We ran r2SCAN meta-GGA on a Zr-for-Si substitution adjacent to a Zr-for-Si substitution in α-quartz O2Si (net spin 0 μB at charge 0 and 1 μB at charge -1, in a metastable form at charge -1) (remark: the same atoms are lower as another defect; the pair isn't bound at some charges; this method missed its lab check) and found that its acceptor ionization energy (0/-1) is 6.58 eV and its (0/-1) level's depth below the conduction band minimum is 0.03 eV. When interstitial Fe in Si2ON2 (Cmc21) is calculated with DD-RSH-CAM (remark: a lower state may be missing; less sure for a partly filled d or f shell; a charge may not be stable; the host's gap may be too wide; this method missed its lab check), the (-2/-3) level's depth below the conduction band minimum is 0.07 eV. We ran harmonic transition-state theory on RPBE//rev-vdW-DF2 on the splitting of surface-bound Si3H8 into adsorbed SiH3SiH2SiH2 and one hydrogen adatom on the silicon-terminated (10-12) face of TaSi2 precovered with 9.2 chlorine atoms per square nanometer (1.53 nm² cell) (remark: the layer has a lower arrangement that the search missed; the surface itself rearranges; the layer rearranges into a higher form than its reference, and a lower one may exist; may include a further rebuilding of the surface; the layer is metastable; getting through the layer probably has a higher barrier) and found that its log₁₀ of the reaction probability per gas-surface collision at 300 °C, without blocking by the layer is -26.0. When an O atom (neighbours Zn at 1.90 Å (which has 3 O), Zn at 1.90 Å (4 O), In at 2.06 Å (6 O); 3.2 Å from the defect) at an O vacancy with one H 3.2 Å away (charge -1; as H on metal; the missing O was bonded to 1 In, 1 Ga and 1 Zn; the metals nearest to the vacant site are In at 1.7 Å, In at 2.0 Å, In at 2.3 Å, Zn at 2.3 Å and Zn at 3.7 Å) in amorphous In-Ga-Zn oxide (In:Ga:Zn = 5:1:6) is calculated with HSE06 ΔSCF on r²SCAN geometries (remark: not checked against measurements; a learned potential made the glass; the structure isn't a minimum in HSE06; metals trap two of the electrons, and in HSE06 such forms are almost never as stable as charge +1; without the cell's charged background, about 0.2 eV higher per unit of positive charge), the O 1s BE shift vs. mean O BE of the defect-free film is -0.39 eV.